Task: estimate the PBE+U result for LiAgFe2O4 (space group Imma, no. 74).
Answer: max. atomic spin moment m_s 4.260 μB